First-principles data

Cd<sub>2</sub>Ca<sub>2</sub>SbAsI<sub>2</sub> (Fmm2), +3.6% shear strain between [001] and [100] by PBE => total energy per atom referenced to zero strain 0.683 meV per atom, shear stress component 0.152 GPa
C15 Co<sub>2</sub>Nb, -1% biaxial strain in the (001) plane by PET-MAD-S 1.6 (machine-learned potential) => total energy per atom referenced to zero strain 2.566 meV per atom, avg. in-plane stress (+ = tension) -3.343 GPa
ReO3-type AlF<sub>3</sub>, +2% biaxial strain in the (001) plane by r2SCAN => total energy per atom referenced to zero strain 8.847 meV per atom, avg. in-plane stress (+ = tension) 6.565 GPa
baddeleyite-type NbNO (P21/c), +1.5% biaxial strain in the (001) plane by PBEsol => total energy per atom referenced to zero strain 6.803 meV per atom, avg. in-plane stress (+ = tension) 7.073 GPa
AlGaN<sub>2</sub> (P4/mmm), -0.8% biaxial strain in the (001) plane by PBEsol => total energy per atom referenced to zero strain 1.576 meV per atom, avg. in-plane stress (+ = tension) -3.524 GPa
WMo (R3), -3.6% biaxial strain in the (10-10) plane, other dimensions held by MACE-MPA-0 (machine-learned potential) => total energy per atom referenced to zero strain 88.85 meV per atom, avg. in-plane stress (+ = tension) -28.32 GPa
SiGe (Pmma), -1.2% biaxial strain in the (100) plane by Tersoff (force field) => total energy per atom referenced to zero strain 3.649 meV per atom, avg. in-plane stress (+ = tension) -2.330 GPa
Sn<sub>2</sub>Ni<sub>2</sub>TiHf (Pmn2<sub>1</sub>), +1.5% biaxial strain in the (100) plane by PET-MAD-S 1.6 (machine-learned potential) => total energy per atom referenced to zero strain 5.584 meV per atom, avg. in-plane stress (+ = tension) 3.257 GPa
Al<sub>2</sub>GaN<sub>3</sub> (Cmc2<sub>1</sub>), -2.4% biaxial strain in the (001) plane, other dimensions held by MACE-MPA-0 (machine-learned potential) => total energy per atom referenced to zero strain 19.44 meV per atom, avg. in-plane stress (+ = tension) -12.51 GPa
PbB<sub>2</sub>GeO<sub>6</sub> (R-3), +1.5% biaxial strain in the (0001) plane by PBE => total energy per atom referenced to zero strain 3.990 meV per atom, avg. in-plane stress (+ = tension) 3.757 GPa
TaCrS<sub>4</sub> (Cmmm), -0.75% uniaxial strain along [010] by MACE-MPA-0 (machine-learned potential) => total energy per atom referenced to zero strain 0.475 meV per atom, stress along the uniaxial loading direction (positive for tension) -1.076 GPa
NiPdCo<sub>6</sub> (Pm), -1.5% biaxial strain in the (001) plane by PET-OMat-S (machine-learned potential) => total energy per atom referenced to zero strain 6.382 meV per atom, avg. in-plane stress (+ = tension) -6.040 GPa
perovskite SrTaNO2 (I4/mcm), +3% biaxial strain in the (100) plane by PET-OMat-S (machine-learned potential) => total energy per atom referenced to zero strain 27.54 meV per atom, avg. in-plane stress (+ = tension) 10.49 GPa
TiGeO<sub>4</sub> (Cmmm), +0.8% biaxial strain in the (001) plane by optB88-vdW => total energy per atom referenced to zero strain 1.408 meV per atom, avg. in-plane stress (+ = tension) 2.662 GPa
Ga8P5As3 (Pm), +1.5% biaxial strain in the (100) plane, other dimensions held by revPBE => total energy per atom referenced to zero strain 5.111 meV per atom, avg. in-plane stress (+ = tension) 2.376 GPa
SnSiO<sub>4</sub> (Cmmm), -1.6% biaxial strain in the (100) plane by CHGNet 0.3.0+D3(BJ) (machine-learned potential) => total energy per atom referenced to zero strain 7.222 meV per atom, avg. in-plane stress (+ = tension) -7.431 GPa
TiZrBa<sub>2</sub>O<sub>6</sub> (Fm-3m), +4.5% biaxial strain in the (001) plane, other dimensions held by PET-OMAD-S+D3(BJ) (machine-learned potential) => total energy per atom referenced to zero strain 59.81 meV per atom, avg. in-plane stress (+ = tension) 14.35 GPa
BaMo6S8 (R-3), -1.5% biaxial strain in the (0001) plane by MACE-MPA-0 (machine-learned potential) => total energy per atom referenced to zero strain 2.477 meV per atom, avg. in-plane stress (+ = tension) -1.383 GPa
TaScMg<sub>2</sub> (Pmm2), -2% biaxial strain in the (001) plane by MACE-MPA-0 (machine-learned potential) => total energy per atom referenced to zero strain 5.893 meV per atom, avg. in-plane stress (+ = tension) -2.320 GPa
Sn7Si (P3m1), +0.75% biaxial strain in the (10-10) plane by PBE => total energy per atom referenced to zero strain 0.925 meV per atom, avg. in-plane stress (+ = tension) 0.597 GPa
PbSe, two-dimensional structure, -1.2% biaxial strain in its plane by MACE-MPA-0 (machine-learned potential) => total energy per atom referenced to zero strain 3.217 meV per atom, avg. in-plane σ<sub>2D</sub> (tension > 0) -0.917 N/m
Rh<sub>5</sub>B<sub>4</sub> (P6<sub>3</sub>/mmc), +1% uniaxial strain along [11-20] by MACE-MPA-0 (machine-learned potential) => total energy per atom referenced to zero strain 0.516 meV per atom, stress along the uniaxial loading direction (positive for tension) 1.520 GPa
LiFeC2O6 (R32), -0.75% uniaxial strain along [0001] by PET-OMat-S (machine-learned potential) => total energy per atom referenced to zero strain 0.208 meV per atom, stress along the uniaxial loading direction (positive for tension) -0.896 GPa
Al<sub>8</sub>CoLu<sub>2</sub> (P4/mmm), +1.5% shear strain between [100] and [001] by PET-OMAD-S (machine-learned potential) => total energy per atom referenced to zero strain 0.768 meV per atom, shear stress component 0.955 GPa
zinc-blende CdTe (F-43m), +3.6% uniaxial strain along [001] by B3LYP+D3(BJ) (remark: doubtful: it includes the strain energy of another functional's geometry) => total energy per atom referenced to zero strain 2.686 meV per atom
4H-ZnS, -1.6% biaxial strain in the (0001) plane by Stillinger-Weber (force field) => total energy per atom referenced to zero strain 3.970 meV per atom, avg. in-plane stress (+ = tension) -2.248 GPa
Ga2AsBr (R3m), -1% (0001) biaxial strain by rev-vdW-DF2 => total energy per atom referenced to zero strain 1.562 meV per atom, avg. in-plane stress (+ = tension) -0.805 GPa
SnAuCuPd (Pmm2), -3.6% biaxial strain in the (100) plane, other dimensions held by MACE-MPA-0 (machine-learned potential) => total energy per atom referenced to zero strain 37.09 meV per atom, avg. in-plane stress (+ = tension) -11.27 GPa
rutile HfO<sub>2</sub> (P4<sub>2</sub>/mnm), +1.6% biaxial strain in the (001) plane, other dimensions held by CHGNet 0.3.0 (machine-learned potential) => total energy per atom referenced to zero strain 8.872 meV per atom, avg. in-plane stress (+ = tension) 6.616 GPa
Si4Ge3C (P-43m), -1.5% uniaxial strain along [111], other dimensions held by PET-OMAD-S (machine-learned potential) => total energy per atom referenced to zero strain 1.961 meV per atom, stress along the uniaxial loading direction (positive for tension) -2.544 GPa
rock-salt PbS, -1.5% uniaxial strain along [001] by PBE => total energy per atom referenced to zero strain 2.570 meV per atom, stress along the uniaxial loading direction (positive for tension) -2.055 GPa
ZnCd<sub>2</sub>S<sub>2</sub>Se (I-4m2), -0.5% biaxial strain in the (001) plane by PBEsol => total energy per atom referenced to zero strain 0.268 meV per atom, avg. in-plane stress (+ = tension) -0.286 GPa